Computed values

## ordered InSe$_{0.75}$S$_{0.25}$ (space group #10), 2D slab, layer number N = 1
HSE12s results
theoretical band gap E$_g$: 2.43 eV

## vanadyl phosphate (space group #129)
DFT (PBEsol) results
E$_f$: -2.33 eV atom⁻¹
experimental value: VPO5 (phase not stated): formation enthalpy = -1658.5 kJ/mol (298 K)

## scandium(III) selenide (space group #15), neutral scandium monovacancy (V$_{\mathrm{Sc}}$) (site 1 of 2), 30 atoms/cell
HSE06 hybrid DFT results
theoretical largest E$_g$ near the Fermi energy: 1.445 eV
theoretical energy separation between the highest filled and lowest empty states: 0.000 eV
experimental value: undoped Sc2Se3 (Fddd): band gap = 2.13 eV

## δ-FeAl$_3$Si$_2$ (space group #60)
MACE-MPA-0 (machine-learned potential) results
E$_f$: -0.23 eV atom⁻¹

## IrSn2 (space group Fm-3m)
r2SCAN+SOC results
mean density of states in a window of roughly ±0.4 eV centred on E$_F$: 0.401 states/eV per atom

## Ti$_2$VMoC$_4$ (space group #160)
r2SCAN+rVV10 results
mean density of states in a window of roughly ±0.4 eV centred on E$_F$: 0.411 states/eV per atom

## CoPt$_5$(010) (space group #65), thickness t = 17.4 Å
r2SCAN+rVV10 results
work function Φ: 5.52 eV

## V8Au (space group I4/mmm), (110) surface, 12.5 Å film
DFT (PBEsol) results
mean density of states in a window of roughly ±0.2 eV centred on E$_F$: 1.356 states/eV per atom

## VSn$_2$Se$_6$ (space group #12), 2D slab, 2 ML
HSE06+D3(BJ) results
remark: doubtful: this k-mesh is coarse for a metal
ionization potential (IP): 6.10 eV

## MnAl$_3$ (space group #139), lead on the aluminum site (Pb$_{\mathrm{Al}}$) (site 1 of 2), sublattice concentration 1/27
HSE06 hybrid DFT results
remark: doubtful: it includes the strain energy of another functional's geometry
substitution energy: 1.51 eV

## ordered Hf$_{0.6}$Zr$_{0.4}$Se$_2$ (space group #12)
MACE-MPA-0+D3(BJ) (machine-learned potential) results
lowest Γ-point phonon frequency excluding acoustic modes (imaginary reported as negative): 35.95 cm^-1

## SnGeTe (space group P21/m)
rVV10 results
mean nearest-neighbour (NN) distance of germanium for a coordination number of 4: 2.734 angstrom

## kusachiite (copper bismuth oxide), molybdenum on the bismuth site (Mo$_{\mathrm{Bi}}$), sublattice concentration 1/8
BEEF-vdW results
remark: not the ground state
total spin magnetic moment of the cell: 0.999 μB
max. atomic spin moment m$_s$: 0.331 μB

## InSnCrF6 (space group P3)
MS1 results
m$_h$* (harmonic average over directions): 4.110 m0
max. atomic spin moment m$_s$: 2.841 μB

## ordered Zr$_{0.75}$Ti$_{0.25}$N (space group #2), oxygen on the nitrogen site (O$_{\mathrm{N}}$) (next to 1 Ti and 5 Zr), sublattice concentration 1/16
r2SCAN meta-GGA results
substitution energy: -1.58 eV

## Ag$_2$HgSnS$_3$Se (space group #8), chlorine on the sulfur site (Cl$_{\mathrm{S}}$) (site 1 of 2), sublattice concentration 1/12
DFT (PBEsol) results
substitution energy: 0.03 eV

## CdZn4SSe4 (space group I-4m2), (100) surface, 6.0 Å film
DFT (PBEsol) results
ionization potential (IP): 5.49 eV

## copper indium diselenide (space group #115)
DFT (PBEsol) results
reflectance at 589 nm: 28.59 %
refractive index at 589 nm: 2.900
extinction coefficient at 589 nm: 1.017
refractive index at 193 nm: 1.946
extinction coefficient at 193 nm: 1.911
experimental value: CuInSe2 (chalcopyrite, I-42d): refractive index = 2.9

## ruthenium trioxide(11$\bar{2}$0) (space group #182), thickness t = 9.4 Å
PBEsol+DMFT results
highest long-lived on-site d-electron moment in the paramagnetic (PM) phase: 0.188 μB
largest instantaneous d-electron local moment: 1.676 μB
m*/m$_{band}$: 1.139

## Ba$_2$Bi$_2$O$_2$Te$_3$ (space group #12), neutral tellurium monovacancy (V$_{\mathrm{Te}}$) (6-fold site), 27 atoms/cell
DFT (PBEsol) results
theoretical largest E$_g$ near the Fermi energy: 0.675 eV
theoretical energy separation between the highest filled and lowest empty states: 0.675 eV

## Sn$_2$GeSi$_9$ (space group #1), neutral tin monovacancy (V$_{\mathrm{Sn}}$) (next to 4 Si), vs. pure elements, 24 atoms/cell
SevenNet-0 (machine-learned potential) results
E$_{form}$: 2.13 eV

## ordered Mg$_{0.5}$Hg$_{0.5}$Te(100) (space group #31), thickness t = 4.6 Å
SCAN+rVV10 results
theoretical band gap E$_g$: 2.09 eV

## Rb2AgRhCl6, (10-10) film, about 12 Å thick (on the ordered crystal's own axes), with Cs for the outermost Rb
HISS results
ionization potential (IP): 6.31 eV

## platinum monoboride (space group #166), gallium on the boron site (Ga$_{\mathrm{B}}$), sublattice concentration 1/14
DFT (PBEsol) results
substitution energy: 0.79 eV

## NiAl$_4$ (space group #139)
DFT (PBEsol) results
remark: doubtful
mean density of states in a window of roughly ±0.4 eV centred on E$_F$: 0.389 states/eV per atom

## RbGaSbH(11$\bar{2}$0) (space group #156), thickness t = 4.4 Å
HISS results
theoretical band gap E$_g$: 1.90 eV

## monoclinic ferric arsenate(010), thickness t = 12.2 Å
HISS results
remark: not the ground state
ionization potential (IP): 9.32 eV

## Gd$_2$B$_3$C$_2$(010) (space group #65), thickness t = 13.6 Å
r2SCAN meta-GGA results
mean density of states in a window of roughly ±0.2 eV centred on E$_F$: 0.297 states/eV per atom
spin polarisation near the Fermi level: -13.80 %
max. atomic spin moment m$_s$: 7.117 μB

## Heusler Co2MnGa (space group Fm-3m), Ni substituting for Mn, 1 in 8
PBEsol+DMFT results
highest long-lived on-site d-electron moment in the paramagnetic (PM) phase: 3.260 μB
largest instantaneous d-electron local moment: 3.478 μB

## B2 TiCo (space group Pm-3m), Ag substituting for Ti, 1 in 16
r2SCAN meta-GGA results
unit cell dimension a: 2.986 angstrom
mean distance between the dopant and its 8 nearest neighbours: 2.694 angstrom
change in cell volume per atom: -0.187 %

## Zr$_3$Fe$_2$Ir (space group #123)
SOGGA results
magnetic moment per atom: 0.17 Bohr magnetons per atom

## Cs$_2$InCrBr$_6$ (space group #225), neutral oxygen interstitial defect (O$_{\mathrm{i}}$), 30 atoms/cell
DFT-LDA results
remark: not the ground state
total spin magnetic moment of the cell: 11 μB
max. atomic spin moment m$_s$: 4.091 μB